Computed values

SCAN gives NiMn3 in Pm-3m, cubic (remark: doubtful: it includes the strain energy of another functional's geometry) a formation enthalpy of 0.30 eV/atom.
DFT-r2SCAN gives AuNi4Er in F-43m, cubic a magnetization M of 0.73 Bohr magnetons per atom.